First-principles data

Q: What does DFT-PBEsol give for rhombohedral perovskite lanthanum aluminate (+1.5% uniaxial strain parallel to [11-20])?
A: The softest optical mode frequency at q = 0 (negative if unstable) is 56.66 cm-1.